DFT results

Q: What does PBEsol on HSE06 geometries give for a hydrogen interstitial paired with hafnium substituting for aluminum in wurtzite aluminum nitride (P63mc) (charge -1, spin 1/2, about C1 symmetry, nucleus: Al with 4 N at 1.87 to 1.90 Å, 5.38 Å from the atom with the most spin)?
A: The ²⁷Al quadrupolar coupling constant is 2.32 MHz and the net unpaired spin inside the atomic Voronoi polyhedron is 0.010 electrons.

Q: What does r2SCAN on HSE06 geometries give for a vacant aluminum site paired with hafnium substituting for aluminum in sapphire (alumina) (charge -1, spin 1/2, about C1 symmetry, nucleus: Al with 6 O at 1.85 to 1.94 Å, 1.89 Å from the atom with the most spin)?
A: The ²⁷Al quadrupolar coupling constant is -3.24 MHz and the net unpaired spin inside the atomic Voronoi polyhedron is -0.005 electrons.